Calculations on anatase TiO2 (001) (bulk I41/amd, free-standing slab, 6 cation layers) (cell: 2×2, cell area: 57 Å², H2O uptake: 3 per face per cell) with PBEsol on r2SCAN+rVV10 geometries (remark: not checked against measurements; these methods wrongly put other TiO2 phases below rutile) yield an E_rel (refs. bulk P42/mnm rutile and free H2O, 0 K) of -29.7 meV per cation and a bulk energy difference ΔE (parent crystal minus P42/mnm rutile) of -63.4 meV per cation.